formula & system & theory & result \\
\hline
water-solvated [Cu(C₂H₄NO₂)₂(H₂O)] complex & square pyramidal, doublet, ligand bound by 2 amine N and 2 carboxyl O; ligand, in any protonation state: glycinate & B3LYP-D4/C-PCM with no outer waters & copper–carboxyl oxygen bond length 1.985 angstrom; d(Cu–N_amine) 2.018 angstrom; Cu–O distance to the aqua ligand 2.384 angstrom \\
Cu(C₂O₄)₂(H₂O)²⁻ ion in water solution & square pyramidal, doublet, ligand bound by 4 carboxyl O; ligand, in any protonation state: oxalate & B3LYP-D4/C-PCM with no outer waters & copper–carboxyl oxygen bond length 1.976 angstrom; Cu–O distance to the aqua ligand 2.367 angstrom \\
aqueous-phase [Cu(C₃H₆NO₃)(H₂O)₄]+ & octahedral, doublet, ligand bound by 1 amine N and 1 carboxyl O, protonated at alcohol O; ligand, in any protonation state: L-serinate & B3LYP-D4/C-PCM with no outer waters & copper–carboxyl oxygen bond length 1.964 angstrom; d(Cu–N_amine) 2.008 angstrom; shortest Cu–O(water) distance 2.045 angstrom; longest Cu–water bond distance 2.411 angstrom \\
water-solvated [Cu(C₆H₁₂NO₄)(H₂O)] complex & roughly tetrahedral, singlet, ligand bound by 1 alcohol OH, 1 amine N and 1 carboxyl O, protonated at alcohol O and coordinated alcohol O; ligand, in any protonation state: bicinate & B3LYP-D4/C-PCM with no outer waters & copper–carboxyl oxygen bond length 2.024 angstrom; d(Cu–N_amine) 2.252 angstrom; bond length from Cu to the ligand's alcohol OH 2.353 Å; Cu–O distance to the aqua ligand 2.028 angstrom \\
water-solvated [Cu(C₄H₅NO₄)(H₂O)₃] complex & octahedral, doublet, ligand bound by 1 amine N and 2 carboxyl O; ligand, in any protonation state: iminodiacetate & B3LYP-D4/C-PCM with no outer waters & copper–carboxyl oxygen bond length 1.982 angstrom; d(Cu–N_amine) 2.001 angstrom; shortest Cu–O(water) distance 2.044 angstrom; longest Cu–water bond distance 2.511 angstrom \\